Li$_6$WN$_4$ (No. 137) | r2SCAN | bulk/shear modulus ratio: 1.22 | longitudinal sound velocity: 6.58 km s⁻¹ | sound velocity v$_T$ (shear mode): 4.11 km s⁻¹ | v$_m$: 4.53 km s⁻¹ | T$_D$: 630 K | lower limit of lattice thermal conductivity: 1.8 W/m·K
NbNiAuZn (P4mm) | r2SCAN | hyperbolic bandwidth: 0.00 eV | ⟨ε$_2$^inter⟩ (800–2500 nm): 35
ZrRhAu (No. 194) | r2SCAN | ρλ along the worst axis: 15.8 ×10⁻¹⁶ Ω m²
Zr$_4$AgC$_3$ (No. 194) | r2SCAN | magnetization: 0.070 T | DOS spin polarization at E$_F$: -48 %
BaRhPdAs$_2$ (No. 119) | r2SCAN | principal component of the electric field gradient at the barium site: -5.30 ×10²¹ V/m² | barium electric field gradient (EFG) asymmetry parameter: 0.00 | Ba quadrupolar coupling magnitude: 30.3 MHz | highest zero-field quadrupole resonance frequency of the Ba nuclei: 15.1 MHz | principal component of the electric field gradient at the rhodium site: 2.05 ×10²¹ V/m² | rhodium electric field gradient (EFG) asymmetry parameter: 0.00
Zn$_2$In$_3$Ga$_4$ (No. 2) | r2SCAN | volume-normalised absorption cross-section of a small spherical particle in water over 400–700 nm: 5.6 μm²/μm³ | volume-normalised absorption cross-section of a small spherical particle in water over 700–1350 nm: 2.3 μm²/μm³
Cs$_2$RbScF$_6$ (No. 87) | r2SCAN | formation energy from the elements: -3.57 eV/atom
Ba$_2$ScF$_8$ (No. 12) | r2SCAN | opposite-spin valence band edge below the VBM: 0.02 eV | CBM offset between the two spin channels: 6.09 eV
C9H18N4O5 (P21) | r²SCAN+rVV10 | distance to the convex hull: 115 meV/atom | E$_{coh}$: 4.48 eV/atom | calculated density: 1.47 g/cm³
KSF5 (Pnma) | r2SCAN | m$_e$*[100]: 1.0 m_0 | b-axis electron effective mass: 1.6 m_0 | electron effective mass along [001]: 2.1 m_0
Sr$_2$Eu$_2$Bi$_2$O (No. 139), 151Eu Mössbauer parameters | r²SCAN+rVV10 | δ$_{IS}$ (Eu, rel. to EuF$_3$): -9.2 mm/s | e²qQ for Eu: -28.83 mm/s | principal component of the electric field gradient at the europium site: -22.9 ×10²¹ V/m² | europium electric field gradient (EFG) asymmetry parameter: 0.17
RbPb2PuO6 (R3) | r²SCAN+U | average Rb Bader charge: 0.86 e | average Pb Bader charge: 1.43 e | average Pu Bader charge: 2.71 e | average O Bader charge: -1.07 e
C15H16INO (P-1) | r²SCAN+rVV10 | principal component of the electric field gradient at the oxygen site: 16.7 ×10²¹ V/m² | oxygen electric field gradient (EFG) asymmetry parameter: 0.58 | O quadrupolar coupling magnitude: 10.3 MHz | highest zero-field quadrupole resonance frequency of the O nuclei: 2.93 MHz | principal component of the electric field gradient at the nitrogen site: -3.17 ×10²¹ V/m² | nitrogen electric field gradient (EFG) asymmetry parameter: 0.20
SrCaAgAu (No. 38) | r2SCAN | stiffness coefficient c$_{44}$: 17.8 GPa | stiffness coefficient c$_{55}$: 22.3 GPa | stiffness coefficient c$_{66}$: 21.3 GPa
MgZnSi$_2$O$_6$ (No. 15) | r2SCAN | average Mg Bader charge: 1.77 e | average Zn Bader charge: 1.36 e | average Si Bader charge: 3.33 e | average O Bader charge: -1.63 e
Er$_3$Ni$_{19}$B$_{10}$ (No. 12) | r2SCAN | N(E$_F$): 0.51 per eV per atom
LaZn$_4$ (No. 63) | r2SCAN | stiffness coefficient c$_{44}$: 38.6 GPa | stiffness coefficient c$_{55}$: 54.0 GPa | stiffness coefficient c$_{66}$: 36.9 GPa
Cu | r2SCAN | ε$_2$^inter(0.5 eV): 0.00 | ε$_2$^inter(0.75 eV): 0.00 | ε$_2$^inter(1 eV): 0.00 | ε$_2$^inter(1.25 eV): 0.00 | ε$_2$^inter(1.5 eV): 0.09 | ε$_2$^inter(2 eV): 8.2
Ti$_2$RhAl (No. 139) | r2SCAN | V/N: 15.3 Å³/atom
Nb$_7$Te$_6$ (No. 2) | r2SCAN | Nb 4d PDOS at E$_F$ (states/eV/Nb atom): 0.64 | Te 5s PDOS at E$_F$ (states/eV/Te atom): 0.008 | Te 5p PDOS at E$_F$ (states/eV/Te atom): 0.15
CaBi$_2$FeO$_6$ (No. 146) | r²SCAN+U | maximum sphere-projected spin moment: 3.95 μB
NiSbO4 (Imma) | r²SCAN+U | V/N: 12.4 Å³/atom
KPb4S5 (C2/m) | r²SCAN+rVV10 | density of states at the Fermi level with spin-orbit coupling: 0.47 per eV per atom
BaTi$_3$Nb$_4$O$_{17}$ (No. 63) | r2SCAN | n(Ba 5p) per atom summed over filled states: 5.9 | centroid of the occupied Ba 5p PDOS (E$_{VBM}$ = 0): -10.62 eV | n(Ti 3d) per atom summed over filled states: 1.9 | centroid of the occupied Ti 3d PDOS (E$_{VBM}$ = 0): -3.24 eV | n(Nb 4d) per atom summed over filled states: 2.5 | centroid of the occupied Nb 4d PDOS (E$_{VBM}$ = 0): -3.94 eV
La$_5$Si$_2$ (No. 15) | r2SCAN | V/N: 32.1 Å³/atom
C$_{10}$H$_{10}$Cl$_2$N$_2$ (No. 2) | r²SCAN+rVV10 | stiffness coefficient c$_{44}$: 3.0 GPa | stiffness coefficient c$_{55}$: 5.5 GPa | stiffness coefficient c$_{66}$: 8.9 GPa | stiffness coefficient c$_{14}$: -2.2 GPa | stiffness coefficient c$_{15}$: -3.7 GPa | stiffness coefficient c$_{16}$: 0.1 GPa
Ni$_2$SnSe$_3$ (No. 164) | r2SCAN | V/N: 19.3 Å³/atom
TaFe$_4$ (No. 87) | r2SCAN | ε$_2$^inter(3 eV): 19 | ε$_2$^inter(5 eV): 11
NaCuZn$_2$Cl$_6$ (No. 15) | r²SCAN+rVV10 | principal component of the electric field gradient at the sodium site: -0.45 ×10²¹ V/m² | sodium electric field gradient (EFG) asymmetry parameter: 0.34 | Na quadrupolar coupling magnitude: 1.13 MHz | highest zero-field quadrupole resonance frequency of the Na nuclei: 0.577 MHz | principal component of the electric field gradient at the copper site: -4.86 ×10²¹ V/m² | copper electric field gradient (EFG) asymmetry parameter: 0.39
Na2CuAs (Cmcm) | r2SCAN | stiffness coefficient c$_{11}$: 72.4 GPa | stiffness coefficient c$_{12}$: 8.0 GPa | stiffness coefficient c$_{13}$: 7.6 GPa | stiffness coefficient c$_{22}$: 71.4 GPa | stiffness coefficient c$_{23}$: 34.0 GPa | stiffness coefficient c$_{33}$: 68.3 GPa
Sr$_3$MgGa (No. 63) | r2SCAN | λ at the reflectance dip: 560 nm | reflectivity at the dip: 52 %
Sc$_2$SnS$_4$ (No. 63) | r2SCAN | distance to the convex hull: 39 meV/atom | E$_{coh}$: 4.97 eV/atom | calculated density: 3.72 g/cm³ | DFT+SOC formation energy: -1.666 eV/atom